Simulation summary

Formula	Space group	Functional	Result
Cs3CaSn2Br9	P-3c1	HSE06 with spin-orbit coupling	minimum direct gap minus fundamental gap from HSE06 with spin-orbit coupling 0.00 eV; decrease in the HSE06 bandgap on including SOC 0.13 eV
SrCd2As2	P-3m1	HSE06 with spin-orbit coupling	minimum direct gap minus fundamental gap from HSE06 with spin-orbit coupling 0.00 eV; decrease in the HSE06 bandgap on including SOC 0.11 eV
strontium platinum oxide SrPtO<sub>3</sub>	Pnma, No. 62	HSE06 with spin-orbit coupling	minimum direct gap minus fundamental gap from HSE06 with spin-orbit coupling 0.00 eV; decrease in the HSE06 bandgap on including SOC 0.15 eV
LiLu2BiO6	P21/c	HSE06 with spin-orbit coupling	minimum direct gap minus fundamental gap from HSE06 with spin-orbit coupling 0.00 eV; decrease in the HSE06 bandgap on including SOC -0.03 eV
BiGeTe<sub>3</sub>	R-3, No. 148	HSE06 with spin-orbit coupling	minimum direct gap minus fundamental gap from HSE06 with spin-orbit coupling 0.00 eV; decrease in the HSE06 bandgap on including SOC 0.68 eV
ZnAg<sub>2</sub>SiTe<sub>4</sub>	I-4, No. 82	HSE06 with spin-orbit coupling	minimum direct gap minus fundamental gap from HSE06 with spin-orbit coupling 0.00 eV; decrease in the HSE06 bandgap on including SOC 0.22 eV
BaMg<sub>2</sub>Bi<sub>2</sub> intermetallic	P-3m1, No. 164	HSE06 with spin-orbit coupling	minimum direct gap minus fundamental gap from HSE06 with spin-orbit coupling 0.00 eV; decrease in the HSE06 bandgap on including SOC 0.64 eV
bismuth scandium sulfide BiScS<sub>3</sub>	Fddd, No. 70	HSE06 with spin-orbit coupling	minimum direct gap minus fundamental gap from HSE06 with spin-orbit coupling 0.09 eV; decrease in the HSE06 bandgap on including SOC 0.59 eV
Be<sub>4</sub>Si<sub>3</sub>BC<sub>3</sub>N	P3m1, No. 156	HSE06 with spin-orbit coupling	minimum direct gap minus fundamental gap from HSE06 with spin-orbit coupling 2.74 eV; decrease in the HSE06 bandgap on including SOC 0.01 eV
copper zinc silicon selenide (Cu<sub>2</sub>ZnSiSe<sub>4</sub>)	Pmn2<sub>1</sub>, No. 31	HSE06 with spin-orbit coupling	minimum direct gap minus fundamental gap from HSE06 with spin-orbit coupling 0.00 eV; decrease in the HSE06 bandgap on including SOC 0.04 eV
Sr2Cd2As3	C2/m	HSE06 with spin-orbit coupling	minimum direct gap minus fundamental gap from HSE06 with spin-orbit coupling 0.05 eV; decrease in the HSE06 bandgap on including SOC 0.02 eV
barium niobium oxide BaNb<sub>2</sub>O<sub>4</sub>	Cmm2, No. 35	HSE06 with spin-orbit coupling	minimum direct gap minus fundamental gap from HSE06 with spin-orbit coupling 0.00 eV; decrease in the HSE06 bandgap on including SOC 0.00 eV
KCdF3	Pnma	HSE06 with spin-orbit coupling	minimum direct gap minus fundamental gap from HSE06 with spin-orbit coupling 0.06 eV; decrease in the HSE06 bandgap on including SOC 0.01 eV
B<sub>5</sub>C<sub>6</sub>N<sub>5</sub>	Cm, No. 8	HSE06 with spin-orbit coupling	minimum direct gap minus fundamental gap from HSE06 with spin-orbit coupling 0.01 eV; decrease in the HSE06 bandgap on including SOC 0.00 eV
Be<sub>8</sub>Zn<sub>2</sub>PoTe<sub>9</sub>	P1, No. 1	HSE06 with spin-orbit coupling	minimum direct gap minus fundamental gap from HSE06 with spin-orbit coupling 0.09 eV